Calculated properties

magnesium selenite (Pnma, No. 62) | r²SCAN+rVV10 | rigidity modulus 65 GPa | Young's modulus (Y) 160 GPa
SrLa2Ta2N6 (I4/mmm) | DFT-r2SCAN | rigidity modulus 78 GPa | Young's modulus (Y) 199 GPa
Hf₃GeO₈ (I4̄2m, No. 121) | r²SCAN+rVV10 | rigidity modulus 61 GPa | Young's modulus (Y) 167 GPa
Ga₂MoO₆ (P4₂/mnm, No. 136) | r²SCAN+rVV10 | rigidity modulus 103 GPa | Young's modulus (Y) 268 GPa
Mn6Fe7 (R-3m) | DFT-r2SCAN | rigidity modulus 83 GPa | Young's modulus (Y) 201 GPa
Si7C (P-43m) | DFT-r2SCAN | rigidity modulus 82 GPa | Young's modulus (Y) 198 GPa
Ni₅Sb₂ (C2/m, No. 12) | DFT-r2SCAN | rigidity modulus 57 GPa | Young's modulus (Y) 154 GPa
rock-salt calcium oxide (Fm3̄m, No. 225) | r²SCAN+rVV10 | rigidity modulus 84 GPa | Young's modulus (Y) 204 GPa [observed: shear modulus 80.59 GPa (B1), Young's modulus 181 GPa (polycrystal, 273 K)]